crystal & symmetry & system & method & remark & result \\
\hline
alpha-Al2O3 & R-3c & Ga on Al's site next to Mg on Al's site, charge 0, spin 1/2, about C1 symmetry, nucleus: Al with 6 O at 1.83 to 2.01 Å, 1.84 Å from the atom with the most spin & hybrid DFT (HSE06) & the isotropic part lacks core polarization & smallest-magnitude principal value of the ²⁷Al hyperfine tensor -22.7 MHz; aluminum-27 A-tensor principal value ranked second by magnitude -25.6 MHz; largest-magnitude principal value of the ²⁷Al hyperfine tensor -26.2 MHz \\
one Cl atom replacing one O atom in a-InGaZnO$_4$ & - & at an O site originally bonded to Zn at 1.97 Å, In at 2.06 Å, In at 2.20 Å, In at 2.21 Å & DD-PBE0 & a learned potential made the glass; not checked against measurements; one site in one model & Fermi level, counted upwards from the conduction band minimum, at which the ion takes two electrons and parts into a neutral O vacancy and a distant ion (charge +1) -0.48 eV \\
amorphous In-Ga oxide (In:Ga = 1:1) & - & Ga atom (bonded to 5 O; to 4 O without the defect; 2.42 Å from the defect) at interstitial H (charge -1; as a hydroxyl; nearest metals Ga at 2.4 Å, In at 2.5 Å, In at 2.6 Å, Ga at 3.1 Å and In at 3.2 Å) & DFT (r2SCAN) & not checked against measurements; a learned potential made the glass; metals trap two of the electrons, and in HSE06 such forms are almost never as stable as charge +1; includes a lasting rearrangement of the glass; without the cell's charged background, about 0.2 eV higher per unit of positive charge; with the core hole its sign may differ & initial-state Ga 1s binding energy relative to the average for gallium in the defect-free film -0.28 eV; defect-induced initial-state shift in the Ga 1s binding energy of the same atom -0.45 eV \\
Zn$_2$SnO$_4$ (P$_{4122}$) with Zr/(Zr+Zn) = 3.12% (7.7×10²⁰ cm⁻³) & - & periodic array of neutral dopants, site beside 6 O, at the undoped r2SCAN lattice, site symmetry 2, no spin-orbit coupling & TASK on r²SCAN geometries & the same calculation in HSE06 missed its lab check; another form is close in energy, and other methods may prefer it & BM shift (undoped host, RBA, same electron density n) 1.284 eV; rigid-band electron optical effective mass of the undoped host at equal carrier density 0.487 m_0; unscreened plasma energy of the undoped host in the rigid-band approximation at the same electron concentration 2.09 eV \\
monoclinic ZrO2 & P21/c & Ca on Zr's site next to Ti on Zr's site, charge -1, spin 1/2, about C1 symmetry, nucleus: Zr with 7 O at 2.05 to 2.22 Å, 2.2 Å from the atom with the most spin & r²SCAN on HSE06 geometries & this charge is never the stable one; the isotropic part is numerically unsure by about 3 MHz; the isotropic part lacks core polarization; in a test radical the isotropic part was over 25% off the all-electron value & isotropic component of the ⁹¹Zr hyperfine tensor 6.37 MHz \\
reaction of adsorbed CH$_3$OH with adsorbed I to give adsorbed CH$_3$O and adsorbed HI on Mo(321) pre-covered with 5.4 I atoms per nm² & - & 1.11 nm² cell & harmonic transition-state theory on rev-vdW-DF2 & this method missed its lab check on clean surfaces' barriers & log10(k$_f$/s⁻¹) at 200 °C, per site at unit coverages 8.3; log10(k$_f$/s⁻¹) at 300 °C, per site at unit coverages 9.1; log10(k$_f$/s⁻¹) at 400 °C, per site at unit coverages 9.7; log10(k$_{rev}$/s⁻¹) at 300 °C, per site at unit coverages 9.4 \\
4H-SiC & - & Be-S pair (Be$_{Si}$–S$_{C}$), 4H polytype, charge 0, on the C site with 4 Si at 1.89 Å and the Si site with 4 C at 1.89 to 1.90 Å, atom: Be with 3 C at 1.83 to 1.84 Å and 1 S at 2.12 Å, part of the defect & r²SCAN ΔSCF & such values missed their lab check, which had only other elements & Be 1s BE shift referenced to the beryllium-on-silicon defect with charge -2 1.17 eV \\
2H-AlN & - & Ru substituting for Al, charge +2, spin 1/2, about Cs symmetry, nucleus: N with 1 Ru at 1.86 Å and 3 Al at 1.96 to 2.01 Å, 1.86 Å from the atom with the most spin & hybrid DFT (HSE06) & - & isotropic ¹⁴N hfcc 0.71 MHz; dipolar hyperfine coupling T of ¹⁴N (A∥ = A$_{iso}$ + 2T) 5.77 MHz; ¹⁴N nuclear quadrupole coupling constant 1.93 MHz; asymmetry parameter of the electric-field-gradient (EFG) tensor 0.22; Voronoi spin population of the atom 0.089 electrons; PAW-sphere s spin population of the atom 0.001 electrons \\
adsorbed CH$_3$CH$_2$OH on Me-amd-precovered (2.5 nm⁻²) Ir(111) & - & 1.61 nm² cell, Me-amd: N,N'-dimethylacetamidinate & optB88-vdW//rev-vdW-DF2 & the same calculation in rev-vdW-DF2 missed its lab check on clean surfaces; the clean surface's cell may differ in width; it binds differently on the clean surface & adsorption energy difference from the bare surface (positive if weaker) -0.12 eV \\
MoO$_2$Cl$_2$/GaSb(110), clean surface & - & coverage 0.63 per nm², intact & RPBE-D3//r²SCAN+rVV10 & the same calculation in r2SCAN+rVV10 missed its lab check & adsorption energy E$_{ads}$ (negative = exothermic) -1.12 eV \\
initially clean Al(110) surface with F at a coverage of 2.2 × 10¹⁴ cm⁻² & - & recoil ejection of AlF from the surface, kick along the outward normal to the group AlF as a whole, which has 7 Al-Al bonds to the surface and whose Al lies 1.67 Å below the highest atom, 0.90 nm² cell at 0 K, one trajectory after a recoil of 2.483 eV & r²SCAN molecular dynamics & - & maximum restoring force on AlF 1.25 eV/Å; Δz(AlF) at peak force 0.96 Å; polar ejection angle θ of AlF at the moment of escape 8 °; in-plane centre-of-mass kinetic energy of the AlF group as it comes free 0.00 eV; KE_rot + KE_vib of AlF as it clears the surface 0.00 eV; slab kinetic energy as AlF clears the surface 0.12 eV \\
COOH on CH$_3$/Ru(0001) at a precoverage of 5.9 CH$_3$/nm² & - & 1.02 nm² cell & rev-vdW-DF2 & this method missed its lab check on clean surfaces & ΔE$_f$ (vs. H$_2$O(g), CH$_4$(g), H$_2$(g)) 0.99 eV; adsorption energy difference from the bare surface (positive if weaker) -0.03 eV \\